Within r2SCAN, substitutional Y on the Ba site (Y_Ba) in monoclinic TiBaO3 [P21/m] (1 out of 6) is found to have a total spin magnetic moment of the cell of 1 μ_B and a largest local magnetic moment (spin contribution) of 0.374 μ_B. orthorhombic Al5Fe6Mn(010) [Cmmm] (t_film = 6.0 Å) was studied in SCAN+rVV10, where its net magnetization equals 1.25 μB/atom. The neutral Rh vacancy (V_Rh) (site 1 of 4) in tetragonal CuRh9Mn2 [P4/mmm] (supercell size: 48 atoms) was studied in r2SCAN, where its average DOS within approximately ±0.4 eV of the Fermi level equals 1.253 states/eV per atom, its near-EF spin polarization equals 32.40 %, its total spin magnetic moment of the cell equals 27.39 μ_B and its largest local magnetic moment (spin contribution) equals 3.849 μ_B. Within LDA, a neutral As vacancy (site 2 of 6) in GaAlAs2 [P3m1] (36-atom cell) is found to have a computed ε(lowest unoccupied) − ε(highest occupied) of 0.000 eV. hexagonal GaSc3O(10-10) [P63/mmc] (t_film = 5.3 Å) was studied in r2SCAN, where its work function φ equals 3.98 eV. Within LDA, tetragonal RhCrTi2(110) [P4/mmm] (t_film = 6.4 Å) is found to have an average DOS within approximately ±0.2 eV of the Fermi level of 1.192 states/eV per atom, a near-EF spin polarization of -16.51 % and a largest local magnetic moment (spin contribution) of 1.409 μ_B. The neutral Se vacancy (V_Se) (next to 2 Ge and 1 Pd) in a sheet of PdGeSe4 (supercell size: 36 atoms) was studied in HSE06 (remark: doubtful), where its computed widest DOS gap near the Fermi level EF equals 0.639 eV. monoclinic ordered Sn0.25Ge0.5Si0.25O2 [P2/m] was studied in vdW-DF3-opt1, where its electron effective mass m* equals 0.25 m0.